DFT results

COOH(ads) → CO(ads) + OH(ads) on NiSi$_2$(111) with Si termination; rev-vdW-DF2; stretched C-O bond length in the TS geometry (bond breaking): 1.60 Å; transition-state imaginary-mode wavenumber with immobile slab atoms, sign dropped: 276 cm-1; transition-state net Bader charge of the adsorbate: -0.84 e; zero-point energy correction to the forward activation energy: -0.07 eV
gas-phase protolysis Ru(EtCp)2 + N2H4 → Ru(NH2NH)(EtCp) + EtCpH, EtCpH: 1-ethylcyclopentadiene; transition-state theory with Eckart tunneling on r²SCAN-D4//ωB97X-D3(BJ) (remark: the same calculation in ωB97M-V missed its lab check on rates; part of the path wasn't followed, so the barrier may be higher); common logarithm of the high-pressure limiting rate coefficient in cm³ molecule⁻¹ s⁻¹ at 100 °C: -37.9; common logarithm of the high-pressure limiting rate coefficient in cm³ molecule⁻¹ s⁻¹ at 200 °C: -32.9; common logarithm of the high-pressure limiting rate coefficient in cm³ molecule⁻¹ s⁻¹ at 300 °C: -29.7; common logarithm of the high-pressure limiting rate coefficient in cm³ molecule⁻¹ s⁻¹ at 400 °C: -27.5
a-In–Ga–Zn–O with cation ratio In:Ga:Zn = 1:1:4, H atom (of a hydroxyl; nearest O at 0.969 and 2.36 Å; its O has Zn at 1.99 Å (which has 4 O), Zn at 2.03 Å (5 O)) at interstitial H (charge -1; as a hydroxyl; nearest metals Zn at 2.4 Å, Zn at 2.4 Å, Ga at 3.1 Å, In at 3.4 Å and Ga at 3.4 Å); HSE06 on r²SCAN geometries (remark: such values missed their lab check, which had only other elements; a learned potential made the glass; metals trap two of the electrons, and in HSE06 such forms are almost never as stable as charge +1); ²H quadrupole coupling C_Q (eQV_zz/h): 0.295 MHz; EFG asymmetry parameter η: 0.07
4H-SiC (space group P63mc), Au migration by the interstitial mechanism, path: the lowest for long-range travel within one plane, charge +1; PBEsol (remark: not checked against measurements); migration barrier E$_m$: 0.91 eV
(2×1) Si(001) with H termination everywhere else, band of the antisymmetric Si-H stretch of SiH3 bonded to Ge (2 modes per cell) at the reacting site after the step SiH4(g) → SiH3* + H* (at the two atoms of one dimer (bare Ge and bare Ge)), 2.4 nm² cell; PBEsol (remark: not checked against measurements; the product may have lower forms; rough, from few k-points); infrared intensity per cell, sum of the two in-plane polarizations: 160 km/mol
bare Mo(110), surface Mo atom (bonded to H and 10 Mo, and to C and Ru of the adsorbate; 0.1 Å above the adsorbate-free surface's top heavy atom) beside intact adsorbed (2,4-dimethylpentadienyl)(ethylcyclopentadienyl)ruthenium, coverage 0.89 per nm²; r²SCAN ΔSCF on r²SCAN+rVV10 geometries (remark: its lab check passed, but had no case like this; partly dissociated, with a bond stretched by over 18%); Fermi-referenced Mo 3d5/2 XPS binding energy calibrated to a single measured peak: 227.74 eV; XPS chemical shift of Mo 3d5/2 from the substrate component: -0.15 eV; Mo 3d5/2 XPS shift due to initial-state effects, measured from the substrate's own peak: -0.03 eV; screening component of the substrate-referenced molybdenum 3d5/2 binding-energy shift: -0.12 eV
β-Ga2O3 (C2/m) with Cl on 5.56% of the O sites (3.2×10²¹ cm⁻³), periodic array of neutral dopants, site beside 3 Ga (1 of them tetrahedral), at the undoped r2SCAN lattice, no spin-orbit coupling; r2SCAN (remark: the same calculation in HSE06 missed its lab check); Fermi level position above the VBM: 4.744 eV; increase in the optical absorption threshold energy: 1.794 eV; optical effective mass of electrons m*$_{opt}$: 0.633 m_e; Drude plasma frequency: 2.63 eV
monoclinic hafnium oxide, ruthenium interstitial (Ru$_{\mathrm{i}}$), charge -1, spin 1/2, about C1 symmetry, nucleus: Hf with 7 O at 2.04 to 2.24 Å, 4.48 Å from the atom with the most spin; HSE06 (remark: this charge is never the stable one); Voronoi atomic spin population ρ: 0.013 electrons; s contribution to the site's PAW-sphere spin magnetisation: 0.001 electrons; net p-electron spin within the atom's projector augmented-wave sphere: 0.001 electrons; d-projected spin magnetization within the atom's PAW sphere: 0.012 electrons
gaseous trimethylgallium (GaMe3), Ga atom (bonded to 3 C), isolated molecule; r²SCAN ΔSCF on r²SCAN+rVV10 geometries (remark: its lab check passed, but lacked some of these elements; its calibration, in a metal, may not carry over); Ga 2p3/2 ionization potential (IP, relative to vacuum, aligned to one experimental line): 1123.16 eV
HfF$_4$(100) facet, ligand transfer F* + SiCl(CH3)3 → Cl* + SiF(CH3)3, which hands Cl to a top Hf atom (originally bonded to 6 F), 1.52 nm² cell; transition-state theory on rev-vdW-DF2//r²SCAN+rVV10 (remark: r2SCAN+rVV10 missed its lab check on barriers); log10 of the rate constant (s⁻¹) from the adsorbed state at 150 °C: 1.4; log10 of the rate constant (s⁻¹) from the adsorbed state at 250 °C: 3.5; log10 of the rate constant (s⁻¹) from the adsorbed state at 350 °C: 5.0
HfO2/SiO2 on Si0.5Ge0.5(001) strained to Si, Ge atom (bonded to 2 Si at 2.33 to 2.37 Å and 2 Ge at 2.39 to 2.42 Å; 1.9 Å into the Si0.5Ge0.5 from the Si0.5Ge0.5/SiO2 interface at the channel's lower face) in a stack; HSE06 (remark: one small model of the interface; the alloy is an ordered stand-in); ground-state IAO charge of Ge: -0.15 e
a-In–Ga–Zn–O with cation ratio In:Ga:Zn = 3:1:1, O atom (bonded to 2 In, 1 Ga and 1 Zn at 1.86 to 2.29 Å), defect-free, quenched sample 1; r2SCAN (remark: such values missed their lab check; a learned potential made the glass; the sign means little, as η is near 1); electric quadrupole coupling constant C_Q of the O-17 nucleus: -3.08 MHz; EFG asymmetry parameter η: 0.94